Ti4N (Pm-3m), neutral Ti vacancy (12-fold site), 35-atom cell by DFT (PBEsol) => near-Fermi-level density of states (DOS, window half-width ≈ 0.4 eV) 0.978 states/eV per atom
KTlCu₂Cl₄(100) slab (I222, No. 23), t_film = 11.0 Å by MACE-MPA-0 (machine-learned potential) => surface energy σ 0.09 J/m²
In2Si2O7 (C2/m), V substituting for In, 1 in 6 by DFT (PBEsol) => total magnetization of the cell 2 μB, maximum spin magnetic moment on a single atom 1.602 μB
GeBi₄Se₇ (P3̄m1, No. 164), point defect Sn_Bi (site 2 of 2), 1-in-12 replacement by r2SCAN+rVV10 => substitutional energy 0.30 eV
IrCo₄Pt(101̄0) slab (P3̄m1, No. 164), t_film = 4.5 Å by DFT (PBEsol) => magnetic moment 1.36 Bohr magnetons per atom
CoTeI (Pmmn, No. 59), 2D slab, 1 layer thick by DFT (r2SCAN) => near-Fermi-level density of states (DOS, window half-width ≈ 0.2 eV) 0.307 states/eV per atom
MnNi₂Zn(100) slab (I4/mmm, No. 139), t_film = 7.5 Å by HLE17 => magnetic moment 1.18 Bohr magnetons per atom
Ga₅Al₂As₂Sb₅ (P1, No. 1) by DFT (r2SCAN) => calculated width of the largest electronic gap close to E_F 0.466 eV, calculated HOMO-LUMO energy gap ΔE_HL 0.466 eV
Ru₂PtNiAl₄ (P4/mmm, No. 123) by PBEsol+DMFT => highest long-lived on-site d-electron moment in the paramagnetic (PM) phase 0.050 μB, largest equal-time local magnetic moment of any d shell 1.343 μB
Ca₃Cu₂O₅(010) slab (Immm, No. 71), t_film = 3.8 Å by DFT (r2SCAN) => ionisation energy 4.10 eV
Ta₃Nb₂TiC₆ (P1̄, No. 2), point defect Vac_C (q = 0) (next to 2 Nb, 3 Ta and 1 Ti), simulation box of 24 atoms by hybrid DFT (HSE06) => near-Fermi-level density of states (DOS, window half-width ≈ 0.4 eV) 0.258 states/eV per atom
Cs2TaBr6 (Fm-3m), neutral Ta vacancy, 36-atom cell by rev-vdW-DF2 => near-Fermi-level density of states (DOS, window half-width ≈ 0.4 eV) 0.528 states/eV per atom
Ti₂Rh₉Zn (P4/mmm, No. 123), point defect Vac_Zn (q = 0), simulation box of 48 atoms by HISS => near-Fermi-level density of states (DOS, window half-width ≈ 0.4 eV) 0.553 states/eV per atom
YPo(001) slab (Fm3̄m, No. 225), t_film = 15.6 Å by TM (remark: doubtful: it includes the strain energy of another functional's geometry) => surface energy σ 0.27 J/m²
Heusler TiCu₂Al, point defect Hf_Cu, 1-in-16 replacement by DFT (PBEsol) => near-Fermi-level density of states (DOS, window half-width ≈ 0.4 eV) 0.549 states/eV per atom
Hf₃Co₂Ga₄ (P3, No. 143), point defect Ga_Hf (q = 0), simulation box of 27 atoms by MS0 => near-Fermi-level density of states (DOS, window half-width ≈ 0.4 eV) 0.490 states/eV per atom
La₂Cu₂O₅ (Pbam, No. 55), point defect Zr_Cu, 1-in-8 replacement by SevenNet-0 (machine-learned potential) => substitutional energy -5.92 eV
Ag4Sb3AsSe4 (Pm) by DFT (r2SCAN) => near-Fermi-level density of states (DOS, window half-width ≈ 0.4 eV) 0.084 states/eV per atom, ΔH_mix relative to AgSbSe (Pnma) and AgAsSe (Pnma) -0.870 meV atom⁻¹
VMn3Te8 (R-3m), sheet, 2 layers by HISS => maximum spin magnetic moment on a single atom 4.098 μB
YScSe2 (R3m), (11-20) surface, 5.7 Å film by DFT (r2SCAN) => calculated band-gap energy 0.00 eV
ScIn₄AlN₆ (P3m1, No. 156), point defect Cd_In (site 4 of 4), 1-in-16 replacement by DFT (r2SCAN) (remark: doubtful: the moment doesn't fit the electron count, so bands are partly filled on this k-mesh) => total magnetization of the cell 0.750 μB, maximum spin magnetic moment on a single atom 0.189 μB
AlB₂N₃, 2D slab by TASK => ionisation energy 5.55 eV
V₂Ir₃Al (P4/mmm, No. 123) by r2SCAN+SOC => near-Fermi-level density of states (DOS, window half-width ≈ 0.4 eV) 0.751 states/eV per atom
CoPtNi₂Al₂ (P4mm, No. 99), point defect Zn_Co, 1-in-4 replacement by MACE-MPA-0 (machine-learned potential) => substitutional energy 0.06 eV
Sc5In3N8 (P4mm), Pb substituting for In (site 2 of 3), 16.7% Pb by hybrid DFT (HSE06) (remark: doubtful: the moment doesn't fit the electron count, so bands are partly filled on this k-mesh) => calculated HOMO-LUMO energy gap ΔE_HL 0.000 eV, total magnetization of the cell 0.556 μB, maximum spin magnetic moment on a single atom 0.106 μB
Hf₅IrGa₂ (Fmmm, No. 69), point defect Sc_Hf (6-fold site), 1-in-20 replacement by MS-B86bl (remark: doubtful: it includes the strain energy of another functional's geometry) => substitutional energy 0.04 eV
V₄Mo₅ (C2/m, No. 12), point defect Va_V (q = 0) (site 1 of 2), simulation box of 36 atoms by DFT (PBEsol) => near-Fermi-level density of states (DOS, window half-width ≈ 0.4 eV) 0.763 states/eV per atom
Rb₄In₂S₅ (P1̄, No. 2), point defect Hg_In (site 2 of 2), 1-in-8 replacement by MACE-MPA-0+D3(BJ) (machine-learned potential) => substitutional energy 1.48 eV
NbPd2, (010) film, about 10 Å thick, with Pt for the outermost Pd by DFT (PBEsol) => vacuum work function 4.75 eV
SrInB₂O₆ (R3̄, No. 148), point defect Vac_B (q = 0), simulation box of 40 atoms by DFT (r2SCAN) => mean outward displacement of first-shell atoms from the defect site -0.550 Å, displacement d_max of the most displaced host atom 1.321 Å
Sr₅Ga₂(001) slab (C2/c, No. 15), t_film = 12.1 Å by PET-OMAD-S (machine-learned potential) => surface energy σ 0.49 J/m²
Nb₂CN (P3m1, No. 156) by mBEEF => near-Fermi-level density of states (DOS, window half-width ≈ 0.4 eV) 0.381 states/eV per atom